Calculated properties

B2CPt2Th (space group I4/mmm), (100)-oriented surface, 7.6 Å thin film / r²SCAN+SOC (remark: doubtful: it includes the strain energy of another functional's geometry) / surface energy: 2.18 J/m²
hafnium niobium titanium oxide (HfNb2TiO8) (space group Pm), neutral niobium monovacancy (VNb) (site 1 of 2), 24 atoms per supercell / HSEsol / density of states within about 0.4 eV of the Fermi level: 0.362 states/eV per atom
intermetallic Sc4Co3Zn (space group P4/mmm) / SOGGA / density of states within about 0.4 eV of the Fermi level: 0.653 states/eV per atom / spin polarisation near the Fermi level: 2.51 % / largest spin moment on one atom: 0.447 μB
InS (indium monosulfide) (space group R-3m), freestanding sheet, thickness of 2 layers / OFR2 / electron affinity: 4.54 eV
gold tin antimonide (AuSnSb2) (space group I-42d) / HISS / density of states within about 0.2 eV of the Fermi level: 0.453 states/eV per atom
VMo2CrN4 (space group P-6m2), (11-20) surface, 5.5 Å film / HSE06 / calculated band gap: 0.00 eV
intermetallic Zr4IrGa (space group P4/mcc) / AM05 / density of states within about 0.4 eV of the Fermi level: 1.223 states/eV per atom
ordered W0.75Mo0.25 (space group P4/mmm), neutral hydrogen in an interstitial position (H_i), 32 atoms per supercell / r²SCAN+D3(BJ)-ATM / density of states within about 0.4 eV of the Fermi level: 0.474 states/eV per atom
Ta4NbMo3 (space group Pmmm), neutral Nb vacancy, 32-atom cell, from the pure elements / HSE06 (remark: doubtful: it includes the strain energy of another functional's geometry) / formation energy: 3.41 eV
hexagonal copper monosulfide, neutral copper monovacancy (VCu) (3-fold site), supercell size: 36 atoms, chemical potential limit: S-rich / TM (remark: doubtful: it includes the strain energy of another functional's geometry) / formation energy: 0.30 eV
intermetallic Pt5Ni4Cu (space group P4/mmm), (110)-oriented surface, 5.7 Å thin film / r²SCAN / surface energy: 2.23 J/m²
intermetallic Sc6Ir5Pt (space group Cmmm), (010)-oriented surface, 19.9 Å thin film / PBEsol / surface energy: 2.11 J/m²